Computed values

PET-MAD-S 1.6 (machine-learned potential) gives As substituting for Bi (9-fold site) in Ca5Bi3O (Fmmm) (1 in 12) a substitution energy of -0.67 eV.